Simulation summary

With r2SCAN+D3(BJ)-ATM, we obtain for tetragonal barium copper oxide BaCu₄O₄ (P4/nbm) a density of states within about 0.4 eV of the Fermi level of 0.595 states/eV per atom, a spin polarisation near the Fermi level of -37.24 % and a largest spin moment on one atom of 0.375 μB.
Calculations on Ca4AlSn3 (C2/c) with vdW-DF2 yield a density of states within about 0.4 eV of the Fermi level of 0.264 states/eV per atom.
With DFT (PBEsol), we obtain for a neutral Bi-on-Y antisite in Y4Bi3 (I-43d) (28-atom cell) a density of states within about 0.4 eV of the Fermi level of 0.848 states/eV per atom.
Calculations on Ca2PtAl3 (R-3m) with OFR2 yield a density of states within about 0.4 eV of the Fermi level of 0.448 states/eV per atom.
Calculations on rhombohedral Ba-Pd-Ni-Ga compound BaPdNiGa (R3m) with HSE06 hybrid DFT yield a density of states within about 0.4 eV of the Fermi level of 0.422 states/eV per atom.
Calculations on a neutral Ag vacancy defect (site 4 of 4) in triclinic Ag-In compound Ag₇In₃ (P1̄) (30 atoms/cell) with r2SCAN+D3(BJ) yield a density of states within about 0.4 eV of the Fermi level of 0.279 states/eV per atom.
Calculations on Ti incorporated on the Zr sublattice (8-fold site) in hexagonal Zr-Ir compound Zr₅Ir₃ (P6₃/mcm) (substituted fraction x = 1/20) with HSE06 hybrid DFT yield a density of states within about 0.4 eV of the Fermi level of 0.697 states/eV per atom.
With DFT (PBEsol), we obtain for Ni substituting for Cr (14-fold site) in Cr (Pm-3n) (1 in 32) a density of states within about 0.4 eV of the Fermi level of 0.888 states/eV per atom.
Calculations on Cd incorporated on the Sb sublattice in orthorhombic Nb₅Ge₂Sb (Fmmm) (substituted fraction x = 1/4) with rev-vdW-DF2 yield a density of states within about 0.4 eV of the Fermi level of 0.517 states/eV per atom.
With r2SCAN+SOC, we obtain for Mo incorporated on the Zr sublattice (next to 4 Sc and 8 Zr) in tetragonal Sc-Zr compound Sc₄Zr₅ (I4/mmm) (substituted fraction x = 1/15) a density of states within about 0.4 eV of the Fermi level of 1.366 states/eV per atom.
With optB86b-vdW, we obtain for a neutral Hf vacancy (site 2 of 4) in Hf4ZrSe5Te5 (P3m1) (45-atom cell) a density of states within about 0.4 eV of the Fermi level of 0.256 states/eV per atom.
With r2SCAN+SOC, we obtain for tetragonal Y-Pd-Ga compound YPd₅Ga (P4/mmm) a density of states within about 0.4 eV of the Fermi level of 0.363 states/eV per atom.